Calculated properties

[r²SCAN] K2GaBC2 (C2/m): formation energy = 0.34 eV/atom